crystal & symmetry & case & experimental value & method & result \\
\hline
W$_{3}$RbSe$_{3}$ & P6$_{3}$/m, no. 176 & - & - & DFT-r2SCAN & net magnetic moment μ 0.00 μ_B/atom \\
FeNiAgF$_{6}$ & P4/nmm, no. 129 & - & - & r²SCAN+U & average volume per atom 13.4 A^3/atom \\
ZnAgF$_{5}$ & P$\bar{1}$, no. 2 & - & - & a learned potential, on a structure that the potential relaxed and DFT didn't & MLIP-relaxed volume (no DFT relaxation) 13.37 A^3/atom; ΔE$_{f}$ with both energy and relaxation from an ML potential instead of DFT -1.634 eV/atom; energy relative to competing phases from a machine-learning potential, on a geometry optimized with the potential but not with DFT 25 meV per atom \\
HfSnO4 & Pnc2 & - & - & r²SCANh & heat of formation -2.81 eV/atom \\
CuCsF$_{4}$ & I4/mcm, no. 140 & - & - & DFT-r2SCAN & mass density 3.84 g cm⁻³; energy above the lowest-energy combination of other phases 65 meV per atom; atomisation energy per atom 3.49 eV/atom \\
Bi$_{2}$ZrCs$_{2}$ & Ibam, no. 72 & - & - & DFT-PBE & heat of formation -0.38 eV/atom \\
barium metaborate & P2$_{1}$/c, no. 14 & start: r²SCAN & BaB2O4 (β, R3c): band gap 6.2 eV & GW (G0W0@r²SCAN) & calculated VBM–CBM gap 8.46 eV \\
HfTiNi6 & P4/mmm & - & - & DFT-r2SCAN & DOS at E$_{F}$ 0.17 per eV per atom \\